Computed values

Task: estimate the r2SCAN result for the dilute limit of Ti doping in CrB-type tungsten monoboride.
Answer: heat of solution of Ti on W's site -2.49 eV, heat of solution of Ti on W's site at saturation -0.16 eV, change of volume by one atom of Ti on W's site -0.7 Å³ and binding energy of Ti on W's site with a vacancy -0.40 eV